DFT results

Formula, Symmetry, System, Theory, Remark, Result
zinc-blende GaAs, F-43m, "S on As's site next to interstitial H, net spin 0 μB at charge +2 and 1 μB at charge +1, in a metastable form at charge +2", HSE06 + one-dimensional multiphonon theory, "one charge is never the lowest (negative U); the pair isn't bound at some charges; depends on where the coupling is taken; such values missed their lab check badly, and real capture can be far faster", direct multiphonon capture cross-section at 300 K (hole capture at charge +1) 9.1e-17 cm²; direct multiphonon capture cross-section at 150 K (hole capture at charge +1) 3.6e-17 cm²; direct multiphonon capture cross-section at 450 K (hole capture at charge +1) 1.2e-16 cm²; direct multiphonon capture coefficient at 300 K (hole capture at charge +1) 1.4e-09 cm³/s; activation energy of the capture cross-section near 300 K (hole capture at charge +1) 0.02 eV
Ta3N5, Cmcm, interstitial Fe, r2SCAN with HSE06 band edges, a lower state may be missing; less sure for a partly filled d or f shell, transition level above valence band (+2/+1) 1.48 eV; transition level below conduction band (+2/+1) 0.79 eV; transition level above valence band (+1/0) 2.07 eV; transition level below conduction band (+1/0) 0.20 eV